Computed values

PET-OMat-S (machine-learned potential) run on MnFe6Ga6 in Immm, #71 finished: volume = 14 Å³/atom